VMnCoGe [#99] was studied in r2SCAN, where its energy of formation equals -0.04 eV/atom. Within PBEsol, HfTi2Zn2Al2 [#8] (Cm order with 70% unlike pairs) is found to have an energy of formation of -0.33 eV/atom. Within HSE06, NbCu2 [#71] is found to have an energy of formation of 0.15 eV/atom. Within PET-OMat-S (machine-learned potential), CaRu4Sb12 [#204] is found to have an energy of formation of -0.26 eV/atom. Within LDA, RhCo7 [Fm-3m] is found to have an energy of formation of 0.06 eV/atom. Within LDA, Pt2NiSn [P4/mmm] is found to have an energy of formation of -0.33 eV/atom. Within HSE06, Ga2B2NP3 [P3m1] (remark: doubtful: it includes the strain energy of another functional's geometry) is found to have an energy of formation of 0.19 eV/atom. Within PET-MAD-S 1.6 (machine-learned potential), ZrWTi3C5 [#160] is found to have an energy of formation of -0.82 eV/atom. Sc4AlSiNO8 [#14] was studied in LDA (remark: doubtful: it includes the strain energy of another functional's geometry), where its energy of formation equals -3.46 eV/atom. Within r2SCAN, PdTa2O6 [#65] is found to have an energy of formation of -2.37 eV/atom. Eu4GeSTe4 [I4mm] was studied in PBEsol, where its energy of formation equals -1.41 eV/atom. Mg2HgZnTe4 [P3m1] was studied in r2SCAN, where its energy of formation equals -0.69 eV/atom. Within r2SCAN-L, CsPbBr3 [#140] is found to have an energy of formation of -1.56 eV/atom. C4H10N4O2 [#14] was studied in LDA (remark: doubtful: it includes the strain energy of another functional's geometry), where its energy of formation equals -0.47 eV/atom. TiPtTe4 [#10] was studied in r2SCAN+D3(BJ), where its energy of formation equals -0.53 eV/atom. PbSrPBr [#160] was studied in rev-vdW-DF2, where its energy of formation equals -1.23 eV/atom. LiHfIrSi [F-43m] was studied in HSE06, where its energy of formation equals -0.97 eV/atom. BeHg2Te3 [#36] was studied in LDA, where its energy of formation equals -0.22 eV/atom. TaRu5Si4 [P4/mmm] was studied in MACE-MPA-0 (machine-learned potential), where its energy of formation equals -0.61 eV/atom. Within HSE06+D3(BJ), ordered W0.75Mo0.25S2 [#187] (remark: doubtful: it includes the strain energy of another functional's geometry) is found to have an energy of formation of -0.99 eV/atom. MnFeGa [#62] was studied in PBEsol, where its energy of formation equals -0.07 eV/atom. Within r2SCAN, Sn4SSeTe2 [P4/mmm] is found to have an energy of formation of -0.27 eV/atom. PdAu6Al [#139] was studied in PET-OMat-S (machine-learned potential), where its energy of formation equals -0.22 eV/atom. Zn4SeSTe2 [#39] was studied in HSE06, where its energy of formation equals -0.74 eV/atom. La2AuHgSi2 [P-6m2] was studied in r2SCAN, where its energy of formation equals -0.78 eV/atom. BeAu2GeO4 [#82] was studied in SevenNet-0 (machine-learned potential), where its energy of formation equals -1.06 eV/atom. Within LDA, CrPt6Bi [#123] is found to have an energy of formation of -0.06 eV/atom. Within rMS-RPBEl, ordered Sn0.5Si3.5C [#44] is found to have an energy of formation of 0.28 eV/atom. TiAg2Al [#123] was studied in r2SCAN, where its energy of formation equals -0.03 eV/atom. IrCo6 [#166] was studied in GAM (remark: doubtful: it includes the strain energy of another functional's geometry), where its energy of formation equals 0.05 eV/atom. BiSb2Te4 [#166] was studied in LDA, where its energy of formation equals -0.09 eV/atom. Ga4BP5 [R3m] was studied in HSE06, where its energy of formation equals -0.35 eV/atom.